DFT results

Formula; Space group; Case; Theory; Remark; Result
zinc-blende indium antimonide; F4̄3m; zinc at an interstitial site; HSE06 hybrid DFT; "an unsure finite-size correction; a lower state may be missing; spin-orbit coupling matters here, and is left out; a less sure level; a charge may not be stable; this method missed its lab check"; "charge-state transition level (+2/+1) referenced to the VBM 0.18 eV; charge-state transition level (+2/+1) under the CBM 0.18 eV"
Er-substituted m-phase Hf₀.₅Zr₀.₅O₂ (P21/c) with an Er cation fraction of 6.25% and a compensating O-vacancy fraction of 1.56%; -; lattice-matched to the polar phase's (001) plane under +2% biaxial strain, own minimum-energy orientation, cation disorder from a single Hf₁₅Zr₁₅Er₂O₆₃ SQS; HSE06 on r²SCAN+rVV10 geometries; "not checked against measurements; 4f levels left out"; calculated electronic band gap (counting any defect levels) 5.2 eV
wurtzite AlN co-doped with Ca (4.17% of cation sites) and Ge (4.17% of cation sites); -; cell and ions relaxed to zero stress, single Al₄₄Ca₂Ge₂N₄₈ SQS cell; HSE06 hybrid DFT; this method missed its lab check; calculated electronic band gap (counting any defect levels) 4.8 eV
amorphous Al₂O₃ with 7.2 OH per 100 Å² of surface; -; "reaction O-H* + MoO2Cl2 → O-MoO2Cl* + HCl at a full inhibitor layer of methanesulfonic acid (bound by MeSO3H + OH* → CH3SO3* + H2O; 3.6 per nm²), less one molecule per cell,, 1.11 nm² slab cell, gas phase at 10 Pa"; transition-state theory on optB88-vdW//r²SCAN+rVV10; "not checked against measurements; one patch of a glass that a learned potential made; the slab has a lower form; with estimated vibrations"; "Arrhenius activation energy for reaction from the adsorbed state (400 °C) 1.27 eV; log10 k_fwd (k_fwd in s⁻¹, adsorbed reactant) at 400 °C 3.7; log10 of the fraction of impinging molecules that react at 400 °C -4.3"
[Ge(OH)₆]2- + H₃PO₄ = [Ge(HPO₄)(OH)₄]2- + 2 H₂O (aqueous); -; ligand, in any protonation state: phosphate; PBE0-D3(BJ)/SMD//B3LYP-D4 with no outer waters; not checked against measurements, and ωB97M-V/SMD's mean absolute error on binding constants is 8.1 log units; base-10 logarithm of the equilibrium constant at 25 °C 24.6
InGaZnO₄ (IGZO); P2/m; substitutional platinum impurity at the gallium site, ordered cations, spin moment of 1 μB in the +2 charge state and 0 μB in the +1 charge state; DD-r²SCAN + one-dimensional multiphonon theory with HSE06 coupling; such values missed their lab check badly, and real capture can be far faster; direct nonradiative multiphonon hole capture cross section at T = 300 K, initial charge state +1 1.6e-18 cm²
saddle point of the gas-phase MoCl₅ + (CH₃)₂NNH₂ → Mo(CH₃N(CH₃)NH)Cl₄ + HCl protolysis step; -; doublet reaction channel; ωB97X-D3(BJ); -; "interatomic distance R(Mo-Cl) of the cleaving bond 2.68 Å; Mo-Cl Mayer bond order (breaking bond) 0.57; interatomic distance R(H-N) of the cleaving bond 1.32 Å; H-N Mayer bond order (breaking bond) 0.32; r(Mo–N) for the bond being formed 2.09 Å; Mayer bond order of the forming Mo-N bond 1.21"
Hf(cyclo[C(CH2)CHCHCHCH]) adsorbed on Si-terminated HfSi(210) (axes b < c < a); -; -; r²SCAN+rVV10//rev-vdW-DF2; the same calculation in rev-vdW-DF2 missed its lab check; formation energy relative to Hf(s), CH₄(g) and H₂(g) 5.81 eV